formula & system & theory & remark & result \\
\hline
gaseous CrS3 & name: chromium trisulfide & CCSD(T)//ωB97X-D3(BJ) & not checked against measurements; not a one-electron transition, so may not be a spectrum's first strong band & vertical electron affinity 3.57 eV; anion vertical detachment energy 3.72 eV \\
gaseous (CF3CO)2O & name: trifluoroacetic anhydride & ωB97M-V//ωB97X-D3(BJ) & not checked against measurements & vertical electron affinity 0.45 eV; anion vertical detachment energy 2.71 eV \\
gaseous MnI(CO) & name: carbonyliodomanganese & B2GP-PLYP-D3(BJ)//ωB97X-D3(BJ) & not checked against measurements; spin-contaminated; not a one-electron transition, so may not be a spectrum's first strong band; probably a little low, as the bonds to iodine come out too short & vertical electron affinity 1.08 eV \\
gaseous VO2F & name: fluorodioxovanadium & ωB97M-V//ωB97X-D3(BJ) & not checked against measurements; unsure, as CCSD(T) disagrees & vertical electron affinity 2.60 eV \\
gaseous YI2 & name: yttrium diiodide & B2GP-PLYP-D3(BJ)//ωB97X-D3(BJ) & not checked against measurements; probably a little low, as the bonds to iodine come out too short & vertical electron affinity 1.48 eV; anion vertical detachment energy 1.67 eV \\
gaseous NiMe2 & name: dimethylnickel & B2GP-PLYP-D3(BJ)//ωB97X-D3(BJ) & not checked against measurements; the double hybrid and the other functionals disagree; a ground state's spin is unsure; spin-contaminated; an electronic state is unsure & vertical electron affinity 0.38 eV \\
gaseous Cr(CO)4 & name: tetracarbonylchromium & B2GP-PLYP-D3(BJ)//ωB97X-D3(BJ) & not checked against measurements; spin-contaminated & vertical electron affinity 0.92 eV; adiabatic electron affinity 1.73 eV; anion vertical detachment energy 1.92 eV \\
gaseous CrI & name: chromium monoiodide & CCSD(T)//ωB97X-D3(BJ) & not checked against measurements; probably a little low, as the bonds to iodine come out too short & vertical electron affinity 1.25 eV \\